Computed values

Formula  Symmetry  Method  Result
Sn4Cd3PbSe2Te6  Pm  AK13  calculated bandgap energy 0.0 eV
rhombohedral Zr6CAs  R-3  DFT-r2SCAN  formation energy from the elements -0.5 eV per atom
monoclinic Fr3CuAg2As2  C2/m  DFT-r2SCAN  mean atomic volume 34 Å3/atom
W4Ta3ReSn4  Amm2  DFT-r2SCAN  mean atomic volume 19 Å3/atom